Q: What does DFT (r2SCAN) give for an indium-on-arsenic antisite in CuAu-I ordered InGaAs2 (In and Ga in alternate (001) planes (the real alloy is mostly random), charge 0, atom: Ga with 3 As at 2.46 to 2.48 Å and 1 In at 2.53 Å, 2.5 Å from the defect)?
A: The Bader charge of Ga (ground state) is 0.45 e and the change in the Bader charge of Ga (from the perfect crystal) is -0.23 e.

Q: What does transition-state theory on RPBE//r2SCAN+rVV10 give for the reaction O-Ti(OiPr)3* + O3 → O-Ti(OiPr)2(OCMe2-OOOH)* (oxidant's insertion; following O-H* + Ti(OiPr)4 → O-Ti(OiPr)3* + iPrOH; the grafted Ti is bonded to one O and one OH of the surface) on hydroxylated (001) surface of anatase TiO2, bearing 4.7 terminal OH groups per square nanometre (1.28 nm² cell) (remark: not checked against measurements; one determinant describes ozone poorly)?
A: The log10 of the rate of crossing the barrier in s⁻¹ (from the gas at 1 Torr, per free site, 100 °C) is 0.0, the log10 of the rate of crossing the barrier in s⁻¹ (from the gas at 1 Torr, per free site, 200 °C) is 0.4, the log10 of the rate of crossing the barrier in s⁻¹ (from the gas at 1 Torr, per free site, 300 °C) is 0.7 and the log10 of the rate of crossing the barrier in s⁻¹ (from the gas at 1 Torr, per free site, 400 °C) is 1.0.

Q: What does r2SCAN+rVV10 give for the clean Rh(111) surface after uptake of 4.0 H atoms/nm² (0.75 nm² cell) (remark: from a provisional projection; r2SCAN+rVV10's magnetism here may be an artefact)?
A: The mean H-Rh ICOHP (added H bonded to 3 Rh, in an fcc hollow) is -1.63 eV and the mean H-Rh bond order ICOBI (added H bonded to 3 Rh, in an fcc hollow) is 0.24.

Task: estimate the PBEsol (partly with r2SCAN force constants) + T-matrix and Boltzmann transport result for titanium in an interstitial position in cubic diamond (C) (neutral, 1e20 defects/cm³) (remark: the same calculation in r2SCAN missed its lab check; from a small supercell, whose images affect the defect strongly).
Answer: mean phonon-defect scattering rate (4 THz) 1.3 ns⁻¹, mean phonon-defect scattering rate (6 THz) 9.5 ns⁻¹, mean phonon-defect scattering rate (8 THz) 72 ns⁻¹, mean phonon-defect scattering rate (12 THz) 200 ns⁻¹, mean phonon-defect scattering rate (16 THz) 220 ns⁻¹ and mean phonon-defect scattering rate (24 THz) 230 ns⁻¹

Task: estimate the optB88-vdW//rev-vdW-DF2 result for the (111) facet of NiSi, Ni/Si-terminated, with adsorbed SiH3 (1.16 nm² cell) (remark: not checked against measurements).
Answer: mean formation energy per adsorbate (6.9 per nm², against SiH4(g) and H2(g)) -0.41 eV, mean formation energy per adsorbate (7.8 per nm², against SiH4(g) and H2(g)) -0.31 eV, mean formation energy per adsorbate (8.6 per nm², against SiH4(g) and H2(g)) -0.12 eV and mean formation energy per adsorbate (10.4 per nm², against SiH4(g) and H2(g)) 0.38 eV

Task: estimate the rev-vdW-DF2 result for the surface reaction cyclo[CH(SiH)CHCHCHCH](ads) → cyclo[CH(Si)CHCHCHCH](ads) + H(ads) on CoSi(100) with mixed Co/Si termination (remark: this method missed its lab check).
Answer: activation barrier from the adsorbed reactant 0.38 eV

Task: estimate the r2SCAN molecular dynamics result for the recoil ejection of Br from the surface of H-passivated Si(100)-2×1 (one H on every dimer atom) after H-to-Br exchange at an areal density of 6.8 nm⁻² (kick along the outward normal to the Br atom, which has 1 Br-Si bond to the surface and is outermost, 1.18 nm² cell at 0 K, one trajectory after a recoil of 4.862 eV).
Answer: force pulling the Br back (at 16.17 fs) 2.33 eV/Å, force pulling the Br back (at 34.9 fs) 2.22 eV/Å, force pulling the Br back (at 53.61 fs) 1.97 eV/Å, force pulling the Br back (at 81.43 fs) 1.40 eV/Å and force pulling the Br back (at 121.18 fs) 0.34 eV/Å

Task: estimate the PBEsol + Boltzmann transport with a constant mean free path result for LaZn2Al2 (space group I4/mmm) (r2SCAN structure) (remark: not checked against measurements).
Answer: transverse orbital magnetoresistance Δρ/ρ (averaged over three axes, with field times mean free path at 100 T nm) 1.7 %, transverse orbital magnetoresistance Δρ/ρ (averaged over three axes, with field times mean free path at 1000 T nm) 44 %, longitudinal orbital magnetoresistance Δρ/ρ (averaged over three axes, with field times mean free path at 100 T nm) 1.0 % and longitudinal orbital magnetoresistance Δρ/ρ (averaged over three axes, with field times mean free path at 1000 T nm) 26 %

Task: estimate the RPBE//rev-vdW-DF2 result for the reaction Ru(tmm)(CO)3(g) + 1/2 Si2H6(g) → RuSi(s) + 2 C2H4(g) + 3 CO(g) + 1/2 H2(g) (tmm: trimethylenemethane) (remark: this method missed its lab check, putting depositions too far uphill).
Answer: electronic reaction energy 0.93 eV, reaction free energy with each gas at 1 bar (200 °C) -1.95 eV, reaction free energy with each gas at 1 bar (300 °C) -2.52 eV and reaction free energy with each gas at 1 bar (400 °C) -3.08 eV

Task: estimate the r2SCAN+rVV10//rev-vdW-DF2 result for a MeCp adlayer on the Pt(111) surface (1.29 nm² cell) (remark: not checked against measurements).
Answer: mean formation energy per adsorbate (0.8 per nm², against CH4(g) and H2(g)) 4.73 eV, mean formation energy per adsorbate (1.6 per nm², against CH4(g) and H2(g)) 4.90 eV, mean formation energy per adsorbate (2.3 per nm², against CH4(g) and H2(g)) 5.01 eV and mean formation energy per adsorbate (3.1 per nm², against CH4(g) and H2(g)) 5.42 eV

Task: estimate the RPBE ΔSCF on r2SCAN+rVV10 geometries result for an N atom (bonded to 2 C and Zr, and to Ru of the surface; one of 3 alike) of intact adsorbed ZrCp(NMe2)3 on pristine Ru(0001) (coverage 0.99 per nm²) (remark: not checked against measurements).
Answer: core-level N 1s binding-energy shift (relative to N bonded to 2 C and Zr in gaseous ZrCp(NMe2)3, after adding the adsorbate-free surface's work function) 0.86 eV

Q: What does DFT (r2SCAN) give for cubic SiC (3C, F-43m) with 6.25% of the silicon atoms replaced by indium (3.0×10²¹ cm⁻³) (periodic array of neutral dopants, at the undoped r2SCAN lattice, no spin-orbit coupling) (remark: not checked against measurements)?
A: The shift of the valence band edge on doping (aligned at the host's cores) is 0.250 eV, the spectral weight kept by the valence band edge is 68 %, the share of the valence band edge on In is 9.9 %, the shift of the conduction band edge on doping (aligned at the host's cores) is 0.215 eV, the spectral weight kept by the conduction band edge is 92 % and the share of the conduction band edge on In is 6.5 %.